Within PBE+D3(BJ), CuC5N3H4S in P21 (+1% biaxial strain in the (001) plane) is found to have an electron effective mass of 5.14 mₑ.